Compound	Space group	Functional	Result
SrPt2In	Pmma	r2SCAN meta-GGA	resistivity times mean free path along worst axis 19.5 ×10⁻¹⁶ Ω m²
AgPt2Mg8	Imm2	r2SCAN meta-GGA	plasma frequency 5.74 eV; rms Fermi velocity 8.36 ×10⁵ m/s; resistivity times mean free path 13.1 ×10⁻¹⁶ Ω m²; lowest plasma frequency 5.18 eV; highest plasma frequency 6.24 eV; resistivity times mean free path along best axis 11.4 ×10⁻¹⁶ Ω m²
Ir2MgLa2	Immm	r2SCAN meta-GGA	interband ε2 (3 eV) 18; interband ε2 (5 eV) 8.7
Al16Ni7Mg6	Fm-3m	r2SCAN meta-GGA	interband ε2 (3 eV) 17; interband ε2 (5 eV) 8.2
AgP3S6	P2/c	r2SCAN+rVV10	gap slope with pressure -71.3 meV/GPa; calculated gap slope with log volume 1.29 eV; calculated least direct gap slope with log volume 1.32 eV; hydrostatic bulk modulus 18.1 GPa
C6H4IN3	Cmce	r2SCAN+rVV10	energy of formation 0.18 eV per atom
HfGaRbBr6	P-31c	r2SCAN+rVV10	energy of formation -1.44 eV per atom
La2CuGa4Al3	P-4m2	r2SCAN meta-GGA	absorption of a small sphere in water (400 to 700 nm) 12 μm²/μm³; absorption of a small sphere in water (700 to 1350 nm) 4.1 μm²/μm³